{"compound": "GaP(110)–WC interface", "method": "r2SCAN", "interfacial energy per unit area (γ_int) [J/m2]": 2.28}
{"compound": "tetragonal SnO(001) on top of tetragonal AlInAs2(001) [zincblende (100)]", "method": "r²SCAN+rVV10", "work per unit area to separate the interface into two free surfaces [J/m2]": 0.27, "shortest interatomic distance across the interface [Å]": 3.37, "interface dipole Δ [eV]": -0.49}